[r2SCAN meta-GGA] rock salt ScS, uniaxially strained by +3.6% along [110], zero transverse strain: lowest ω_opt(Γ) (< 0 if imaginary) = 278.3 1/cm
[DFT (PBEsol)] CsScS2 (P6_3/mmc), uniaxially strained by -4.5% along [1-100], zero transverse strain: lowest ω_opt(Γ) (< 0 if imaginary) = 52.41 1/cm
[optPBE-vdW] stannite Cu2HgGeS4 (I-42m): lowest ω_opt(Γ) (< 0 if imaginary) = 38.96 1/cm
[r2SCAN+D3(BJ)-ATM] post-perovskite MgGeO3: lowest ω_opt(Γ) (< 0 if imaginary) = 128.5 1/cm, mean high-frequency relative permittivity = 3.636, orientationally averaged refractive index in the long-wavelength limit = 1.907; vs lab value: MgGeO3 (phase not stated): refractive index 1.741 (at 589 nm, least principal value)